Simulation summary

With r²SCAN on HSE06 geometries, we obtain for zirconium on the hafnium site in monoclinic hafnium(IV) oxide (P21/c) (charge -1, spin 1/2, about C1 symmetry, nucleus: O with 3 Hf at 2.12 to 2.24 Å and 1 Zr at 2.25 Å, 2.25 Å from the atom with the most spin) a net spin on the atom (in its Voronoi cell) of 0.067 electrons. With DD-PBE0 on HSE06 geometries, we obtain for a vanadium interstitial in Si (elemental silicon) (charge +2, spin 3/2, about Td symmetry, nucleus: Si with 4 Si at 2.35 to 2.36 Å, 4.53 Å from the atom with the most spin, mean of 12 alike) a net spin on the atom (in its Voronoi cell) of 0.000 electrons. Calculations on Ti on Si's site next to a vacancy of C in 4H-SiC (P63mc) (4H polytype, charge +1, spin 1/2, on the hexagonal site of C and the quasi-cubic site of Si, about Cs symmetry, nucleus: Ti with 3 C at 2.00 to 2.13 Å, part of the defect and with the most spin) with HSE06 yield a net spin on the atom (in its Voronoi cell) of 0.447 electrons, a net s spin on the atom (in its PAW sphere) of 0.006 electrons, a net p spin on the atom (in its PAW sphere) of 0.012 electrons and a net d spin on the atom (in its PAW sphere) of 0.350 electrons. Calculations on a hydrogen interstitial adjacent to a hydrogen interstitial in zircon-type hafnium(IV) silicate (charge -1, spin 1/2, about C2 symmetry, nucleus: Si with 2 H at 1.58 Å and 4 O at 1.70 to 1.74 Å, 1.58 Å from the atom with the most spin) with PBEsol on HSE06 geometries (remark: this charge is never the stable one) yield a net spin on the atom (in its Voronoi cell) of 0.060 electrons.